The (110) surface plane of MnGa2O4 in C2/m (film thickness 5.7 Å) was studied in HSE06 hybrid DFT (remark: not the ground state), where its computed band gap equals 2.40 eV.
The (100) surface of RaPo3 in P4/mbm (16.5 Å film) was studied in GGA-PBEsol, where its computed band gap equals 0.67 eV.
Within TM, ordered Ba1.5Ca0.5Mg in P4/mmm is found to have a computed band gap of 0.00 eV.
The (11-20) surface plane of KNaCd2Sb2 in P-3m1 (film thickness 9.6 Å) was studied in HSE06 hybrid DFT, where its computed band gap equals 1.15 eV.
Pd8AgTe2 in C2/m was studied in HSE06 hybrid DFT, where its computed band gap equals 0.00 eV.
Within r2SCAN meta-GGA, a film with its surfaces parallel to the (100) planes of Au5Cu (about 10 Å thick, with lithium in place of the outermost gold) is found to have a computed band gap of 0.00 eV.
Within GGA-PBEsol, Mg6Pd2AlGa in Pmm2 is found to have a computed band gap of 0.00 eV.
The (11-20) surface of MgCd2Se2Te in P3m1 (8.7 Å film) was studied in HSEsol, where its computed band gap equals 2.39 eV.
Within GGA-PBEsol, the (101) surface plane of CoGe2 in I4/mcm (film thickness 5.6 Å) is found to have a computed band gap of 0.00 eV. Experiment gives bulk CoGe2 (phase not stated) a band gap of 0 eV (metallic, no gap).
Within GGA-PBEsol, the (11-20) surface plane of MgSc4C2S in P-6m2 (film thickness 6.7 Å) is found to have a computed band gap of 0.00 eV.
Within r2SCAN meta-GGA, the (100) surface of ZrCoGe in P4/nmm (7.6 Å film) is found to have a computed band gap of 0.00 eV.
AlGaGeO5 in Cmc21 was studied in HSE06 hybrid DFT, where its computed band gap equals 5.34 eV.
Within HSE06 hybrid DFT, the (010) surface plane of WIrRh in P2_1/m (film thickness 8.7 Å) is found to have a computed band gap of 0.00 eV.
The (010) surface plane of Au3Sb2 in Ibam (film thickness 22.7 Å) was studied in r2SCAN meta-GGA, where its computed band gap equals 0.00 eV.
Within GGA-PBEsol, CrRu3Pt2 in Pm is found to have a computed band gap of 0.00 eV.
RuIr2NiAl4 in P4mm was studied in GGA-PBEsol, where its computed band gap equals 0.00 eV.
SnPbSeTe in C2 was studied in GGA-PBEsol, where its computed band gap equals 0.00 eV.
Within DFT-LDA, Ir2Co2PbGeO12 in P31m is found to have a computed band gap of 0.00 eV.
Within HSE06 hybrid DFT, the (010) surface plane of BeCuGaSe3 in Cm (film thickness 5.7 Å) is found to have a computed band gap of 1.91 eV.
Within HSE06 hybrid DFT, the (110) surface of MgNbRuAl in F-43m (17.7 Å film) is found to have a computed band gap of 0.00 eV.
The (100) surface plane of Mg2Ru2Sn in P4/mbm (film thickness 9.9 Å) was studied in SG4, where its computed band gap equals 0.00 eV.
The (010) surface plane of Hf2Se3 in C2/c (film thickness 5.6 Å) was studied in GGA-PBEsol, where its computed band gap equals 0.00 eV.
Within HSE06 hybrid DFT, a (100) film of Sc2Co2Zn (about 10 Å thick (on the ordered crystal's own axes), with Fe for the outermost Co) is found to have a computed band gap of 0.00 eV.
The (100) surface plane of Pd4AuIn in C2/m (film thickness 8.4 Å) was studied in MGGAC, where its computed band gap equals 0.00 eV.
The (100) surface plane of Sb5Se5S2 in C2/m (film thickness 6.6 Å) was studied in HSEsol, where its computed band gap equals 0.00 eV.
Within HSE06 hybrid DFT, the (110) surface plane of Nb5C2 in C2/c (film thickness 10.0 Å) is found to have a computed band gap of 0.00 eV.
Within HSE06 hybrid DFT, the (100) surface of InGa4P5 in I-4m2 (3.9 Å film) is found to have a computed band gap of 2.45 eV.
The (100) surface plane of Sc2ZrIn in I4/mmm (film thickness 8.8 Å) was studied in vdW-DF-cx, where its computed band gap equals 0.00 eV.
The (11-20) surface of CrRu3 in P-6m2 (5.3 Å film) was studied in HSE06 hybrid DFT, where its computed band gap equals 0.00 eV.
The (010) surface of Ba2SiO2S2 in P21/m (15.1 Å film) was studied in HSE12s, where its computed band gap equals 4.42 eV.
The (110) surface of PtGe2 in Pnnm (12.7 Å film) was studied in r2SCAN meta-GGA, where its computed band gap equals 0.00 eV. Experimentally, bulk PtGe2 (Pnnm) has a band gap of 0 eV (metallic, no gap).
Within HSE06 hybrid DFT, BaSrZrTaO6 in F-43m is found to have a computed band gap of 0.00 eV.